Compound  System  Theory  Remark  Forward barrier [eV]  Reverse barrier [eV]
an O vacancy near the interface of SiO2 on the polar faces of 4H-SiC  3.5 Å into the amorphous SiO2 from interface 1, the Si face, (0001), of 4H-SiC against SiO2, total charge 0, reaction: Si-Si + NH3 → Si-NH2 + H-Si  HISS  one path at one site in one model; the bonds that change differ from those named; more than one step, with one saddle converged; not checked against measurements  3.86  4.45